When a surface Y atom (bonded to 5 O; 1.6 Å below the adsorbate-free surface's top heavy atom; one of 2 alike) beside the adsorbed product of the step O-H* + AlMe3 → O-AlMe2* + CH4 on hydroxylated (111)-oriented slab of bixbyite Y₂O₃ with 3.1 bridged OH groups per nm² (0.52 nm⁻² coverage) is calculated with PBEsol ΔSCF on r²SCAN+rVV10 geometries (remark: its lab check passed, but had no case like this; its calibration, in a metal, may not carry over; the product may have lower forms; less sure for a transition metal in a compound), the binding energy Eb of the yttrium 3d5/2 level with respect to the vacuum level of the surface without adsorbates (calibrated to one measured line) is 160.06 eV.